Ti2GaC MAX phase (P63/mmc) | anisotropic Eliashberg theory in r²SCAN | anisotropic Eliashberg Tc with the r2SCAN functional (incl. SOC correction, if any): 0.0 K
B2MoNb (Amm2, #38), spin-orbit: if heavy | anisotropic Eliashberg theory in r²SCAN | anisotropic Eliashberg Tc with the r2SCAN functional (incl. SOC correction, if any): 3.8 K
CaPdIn4 (Cmcm) | anisotropic Eliashberg theory in r²SCAN | anisotropic Eliashberg Tc with the r2SCAN functional (incl. SOC correction, if any): 0.1 K
N3Y2Zr (C2/m, #12), spin-orbit: if heavy | anisotropic Eliashberg theory in r²SCAN | anisotropic Eliashberg Tc with the r2SCAN functional (incl. SOC correction, if any): 0.5 K